| Compound | Symmetry | Method | Permittivity at 633 nm (ε1) | Permittivity at 633 nm (ε2) |
|---|---|---|---|---|
| GaSnS2 | I4/mcm | r2SCAN | 3.8 | 1.9 |